First-principles data

Ag6InSn (space group P-6m2) was studied in DFT (LDA) (remark: doubtful: it includes the strain energy of another functional's geometry), where its energy of formation equals -0.02 eV per atom.